Cs<sub>4</sub>SnTe<sub>2</sub>S<sub>2</sub> (#35) / PBEsol (remark: doubtful: the cell and its end members may not have kept one structure) / ΔE<sub>mix</sub> vs. P-43m Cs<sub>4</sub>SnS<sub>4</sub> and P-43m Cs<sub>4</sub>SnTe<sub>4</sub> 21.37 meV/atom
Cs<sub>4</sub>SnTeS<sub>3</sub> (#160) / PBEsol / ΔE<sub>mix</sub> vs. P-43m Cs<sub>4</sub>SnS<sub>4</sub> and P-43m Cs<sub>4</sub>SnTe<sub>4</sub> 19.35 meV/atom